DFT results

At the PBEsol level, CdSn3Te4 (R-3m) shows a cell volume per atom of 30.0 Å³ per atom.
According to PET-OMat-S (machine-learned potential), Ba6AlBiSb (P-6, no. 174) has a cell volume per atom of 44.8 Å³ per atom.
According to MACE-MPA-0 (machine-learned potential), Cu2CdSnSeTe3 (Ama2) has a cell volume per atom of 29.8 Å³ per atom.
At the PET-OMAD-S+D3(BJ) (machine-learned potential) level, Ga7AlTe3Se5 (P3m1) (at 8 GPa) shows a cell volume per atom of 21.5 Å³ per atom.